(001) tetragonal Ni4P2Ta surface (P4_2/mnm), 8.7 Å slab / r2SCAN / E_vac − EF: 4.75 eV
(100) monoclinic NbPd surface (C2/m), 18.1 Å slab / r2SCAN / E_vac − EF: 4.30 eV
(110) tetragonal CaHf4Zn5 surface (P4/mmm), 7.0 Å slab / HSE06 / E_vac − EF: 4.04 eV
N3W2, O_N center (3-fold site) in a sheet, substitution level 1/21 / HISS / E_vac − EF: 7.89 eV
Hf3Si (I-4), (110) surface, 7.6 Å film / r2SCAN / E_vac − EF: 3.42 eV
(110) Heusler InMgNi2 surface (Fm-3m), 8.6 Å slab / r2SCAN+rVV10 / E_vac − EF: 4.37 eV
(001) monoclinic AgMg6Pt5 surface (P2/m), 13.7 Å slab / r2SCAN+D3(BJ) / E_vac − EF: 4.23 eV
(100) tetragonal Al2Ta3 surface (P4/mbm), 17.3 Å slab / WC / E_vac − EF: 4.36 eV
(101) tetragonal Cu4La5Zn surface (P4/mmm), 7.1 Å slab / vdW-DF / E_vac − EF: 2.58 eV
(010) monoclinic AuIn3Sr2 surface (Cm), 9.7 Å slab / r2SCAN / E_vac − EF: 3.67 eV
(110) Heusler Co2GaV surface, 4.0 Å slab / PBEsol / E_vac − EF: 4.73 eV
InAl2 (P-3m1), (11-20) surface, 7.5 Å film / PBEsol / E_vac − EF: 3.95 eV
(010) orthorhombic AlCoNb surface (Pnma), 3.9 Å slab / HSE06 / E_vac − EF: 4.64 eV
BaCa (P4/nmm), (100) surface, 9.3 Å film / HSE06 / E_vac − EF: 2.52 eV
(10-10) hexagonal GeNi surface (P6/mmm), 5.7 Å slab / PBEsol / E_vac − EF: 4.78 eV
(110) cubic AlIrRuZr surface (F-43m), 6.6 Å slab / r2SCAN / E_vac − EF: 4.35 eV
(100) tetragonal CuHfPdSi2 surface (I-4m2), 5.6 Å slab / r2SCAN+D3(BJ)-ATM+SOC / E_vac − EF: 4.66 eV
(10-11) rhombohedral Bi2CaSn2 surface (R-3m), 11.6 Å slab / HSE06 / E_vac − EF: 4.30 eV
CaLaS2, (110) thin film, ~12 Å thick ({100} of the parent cubic lattice), outermost Ca replaced by Pb / PBEsol / E_vac − EF: 2.25 eV
(101) tetragonal Ag9Cu surface (P4/mmm), 11.3 Å slab / LDA (remark: doubtful) / E_vac − EF: 4.67 eV
(110) cubic AuCuInY surface (F-43m), 9.5 Å slab / r2SCAN / E_vac − EF: 3.87 eV
monoclinic CuNb2Se6 (C2/m), 2D sheet, 1L / optB88-vdW / E_vac − EF: 5.20 eV
NbSn2S4Se2 (C2/m), sheet, 1 layer / r2SCAN+D3(BJ) / E_vac − EF: 5.62 eV
(001) monoclinic InLa8Mg2 surface (C2/m), 15.2 Å slab / r2SCAN+SOC / E_vac − EF: 2.99 eV
(110) monoclinic InPd2 surface (C2/m), 14.7 Å slab / r2SCAN+rVV10 / E_vac − EF: 4.47 eV
(010) TiSi2-type Al2Ru surface, 10.0 Å slab / r2SCAN / E_vac − EF: 4.84 eV
Nb4SnSe8 (F-43m), (001) surface, 5.3 Å film / PBEsol / E_vac − EF: 4.83 eV
(010) monoclinic AlAu3In surface (P2_1/m), 6.4 Å slab / LDA / E_vac − EF: 4.66 eV
(0001) rhombohedral Ga4Ir2Sc surface (R-3m), 20.7 Å slab / r2SCAN+D3(BJ)+SOC / E_vac − EF: 4.24 eV
LaRhIn2 (Cmcm), (001) surface, 7.9 Å film / r2SCAN / E_vac − EF: 3.88 eV
(100) tetragonal FeGe2RuSr surface (I-4m2), 4.1 Å slab / HSE06 / E_vac − EF: 3.72 eV
(010) orthorhombic ordered MnP0.5As0.5 surface (Pmn2_1), 10.6 Å slab / HSE06 (remark: doubtful) / E_vac − EF: 4.91 eV